v2-sregTM run on MoPt4 [I4/mmm], (110) surface, 3.9 Å film finished: electron work function = 5.34 eV
PBEsol run on La₂Pt₄GeSi₃ [P4̄m2, No. 115], neutral Pt vacancy (site 2 of 3), 30-atom cell, from the pure elements finished: defect formation energy = 2.09 eV
SG4 run on In₂AlF₆ (010) surface [C2/m, No. 12], 10.8 Å film finished: DOS near EF (about ±0.2 eV) = 0.058 states/eV per atom
HSE06 run on Y₄Zn₂Ge₂AsN₇ [P1, No. 1], middle pair (remark: doubtful: the reference from which the result counts may be unsound) finished: E_int of the pair (< 0 for attraction) = 2.873 eV